First-principles data

DFT (r2SCAN) predicts that Pd3Au (space group Pmm2) has an intrinsic resistivity at 300 K of 20.2 μΩ cm.
DFT (r2SCAN) gives orthorhombic Hf2CN (space group Pnnm) an intrinsic resistivity at 300 K of 33.9 μΩ cm.
DFT (r2SCAN) predicts that hexagonal ordered Hf0.5Zr0.5N (space group P63/mmc) (remark: doubtful) has an intrinsic resistivity at 300 K of 38.4 μΩ cm.
DFT (PBEsol) predicts that cubic VW3 (space group Fm-3m) has an intrinsic resistivity at 300 K of 4.0 μΩ cm.